Simulation summary

According to r2SCAN meta-GGA, TaPbSe₂ (P6̄m2, hexagonal) has an interband ε2 (3 eV) of 9.8 and an interband ε2 (5 eV) of 12.
According to HSE06 hybrid DFT, LaGdZr2O7 (Imma) has a calculated least direct gap of 5.13 eV.
At the r2SCAN meta-GGA level, Au₂Ca₈N₃ (C2/m, monoclinic) shows an elastic constant (C46) of -2.6 GPa.
According to r2SCAN shifted to the HSE06 gap, GaMnNd₃S₇ (P6₃, hexagonal) (remark: 4f levels left out) has an onset of direct absorption at 1 per μm of 2.96 eV, a calculated onset above band gap of 0.11 eV, an onset of direct absorption at 10 per μm of 3.42 eV, a direct absorption at 589 nm of 0.00 per μm and an efficiency of an ideal solar cell 0.5 μm thick by direct absorption of 4.9 %.
According to r2SCAN meta-GGA, Ni3InSn5 (P6/mmm) has a reflectance (450 nm) of 57 %, a reflectance (550 nm) of 68 %, a reflectance (633 nm) of 72 % and a reflectance (650 nm) of 72 %.
At the HSE06 hybrid DFT level, AlCo₂Ba₂F₁₁ (P3₂, trigonal) shows a calculated band gap of 4.98 eV.
At the r2SCAN meta-GGA level, Sr₅Ba₂B₄S₁₃ (C2/c, monoclinic) shows an electron density of states mass of 6.0 m_e, an effective density of conduction states at 300 K of 3.7e+20 per cm³, a distance to the next conduction band of 0.00 eV, a hole mass of 10 m_e, a hole density of states mass of 7.7 m_e and an effective density of valence states at 300 K of 5.4e+20 per cm³.
At the r2SCAN meta-GGA level, Am₃GaNiS₇ (P6₃, hexagonal) shows a mean Bader basin volume (Ni) of 10.4 Å³, a mean Bader basin volume (Ga) of 11.7 Å³, a mean Bader basin volume (Am) of 19.9 Å³ and a mean Bader basin volume (S) of 25.1 Å³.
At the r2SCAN meta-GGA level, ZrAgIn (P63/mmc) shows a reflectance (450 nm) of 47 %, a reflectance (550 nm) of 49 %, a reflectance (633 nm) of 56 % and a reflectance (650 nm) of 57 %.
At the r2SCAN meta-GGA level, Am₃Rb₂O₆ (C2/m, monoclinic) shows a sizes of spin moments (with spin-orbit coupling, Am) of 4.98 μB and a net spin moment (with spin-orbit coupling) of 16.50 μB per formula unit.
According to HSE06 hybrid DFT, PtPd₃S₄ (P4₂/m, tetragonal) has a calculated least direct gap of 0.87 eV, a calculated band gap with spin-orbit coupling of 0.76 eV and a calculated least direct gap with spin-orbit coupling of 0.76 eV.
At the r2SCAN+rVV10 level, K3NdBi2Se6 (C2/m) shows a field gradient Vzz (Bi) of -2.30 ×10²¹ V/m², a field gradient's asymmetry (Bi) of 0.01, a quadrupole coupling size (Bi) of 23.4 MHz and a highest NQR line (Bi) of 3.91 MHz.
At the r2SCAN meta-GGA level, Zr₂AgNaF₁₁ (P1̄, triclinic) shows an electron density of states mass of 7.7 m_e, an effective density of conduction states at 300 K of 5.4e+20 per cm³, a distance to the next conduction band of its spin of 4.20 eV, a distance to the conduction bottom of the other spin of 4.28 eV, a hole mass of 16 m_e and a hole density of states mass of 14 m_e.
At the r2SCAN meta-GGA level, Au₄Mg₆Ba (P6̄m2, hexagonal) shows a states at Fermi level with spin-orbit coupling of 0.49 per eV per atom.
At the r2SCAN+rVV10 level, AuRb₄O (Cmcm, orthorhombic) shows a field gradient Vzz (O) of -0.57 ×10²¹ V/m², a field gradient's asymmetry (O) of 0.28, a quadrupole coupling size (O) of 0.355 MHz and a highest NQR line (O) of 0.105 MHz.
According to r2SCAN meta-GGA, the 119Sn Mössbauer effect in SnRhBa (P4/nmm, tetragonal) has an isomer shift against CaSnO3 or SnO2 (Sn) of 1.84 mm/s, a quadrupole splitting (Sn) of 0.10 mm/s, a field gradient Vzz (Sn) of -1.24 ×10²¹ V/m² and a field gradient's asymmetry (Sn) of 0.00.
At the r2SCAN meta-GGA level, Ta₃MgS₆ (P6₃22, hexagonal) shows a plasma frequency of 2.53 eV, a rms Fermi velocity of 3.92 ×10⁵ m/s, a resistivity times mean free path of 30.4 ×10⁻¹⁶ Ω m², a lowest plasma frequency of 1.48 eV, a highest plasma frequency of 2.92 eV and a resistivity times mean free path along best axis of 23.3 ×10⁻¹⁶ Ω m².
At the r2SCAN+rVV10 level, lead ferrocyanide (Pb₂Fe(CN)₆) (P3̄, trigonal) shows a calculated least direct gap with spin-orbit coupling of 3.29 eV.
According to r2SCAN meta-GGA, ordered Zr₀.₅Ti₂.₅Zn₂ (P4/mmm, tetragonal) has an absorption of a small sphere in water (400 to 700 nm) of 17 μm²/μm³ and an absorption of a small sphere in water (700 to 1350 nm) of 4.5 μm²/μm³.
According to r2SCAN meta-GGA, the 119Sn Mössbauer effect in SnNi₂Nb₂ (P4₂/mnm, tetragonal) has an isomer shift against CaSnO3 or SnO2 (Sn) of 1.42 mm/s, a quadrupole splitting (Sn) of -0.97 mm/s, a field gradient Vzz (Sn) of 11.7 ×10²¹ V/m² and a field gradient's asymmetry (Sn) of 0.00.
According to r2SCAN meta-GGA, Y2RuIr3P4 (P-4m2) has an electrons per atom (filled shells, Y 4d) of 2.2, a band centre from the Fermi level (filled shells, Y 4d) of -3.24 eV, an electrons per atom (filled shells, Ru 4d) of 7.3, a band centre from the Fermi level (filled shells, Ru 4d) of -2.92 eV, an electrons per atom (filled shells, Ir 5d) of 7.8 and a band centre from the Fermi level (filled shells, Ir 5d) of -4.03 eV.
According to r2SCAN meta-GGA, Co₂Sm₃Ge₃ (Cmcm, orthorhombic) has a mean Bader charge (Sm) of 1.43 e, a mean Bader charge (Co) of -0.45 e and a mean Bader charge (Ge) of -1.12 e.
According to HSE06 hybrid DFT, ZrInSr₂S₅ (Cmc2₁, orthorhombic) has a calculated least direct gap of 0.59 eV.
At the r2SCAN meta-GGA level, Bi₂PrO₄Br (P4/mmm, tetragonal) shows a field gradient Vzz (Bi) of -19.1 ×10²¹ V/m², a field gradient's asymmetry (Bi) of 0.00, a quadrupole coupling size (Bi) of 195 MHz, a highest NQR line (Bi) of 32.5 MHz, a field gradient Vzz (O) of 7.64 ×10²¹ V/m² and a field gradient's asymmetry (O) of 0.87.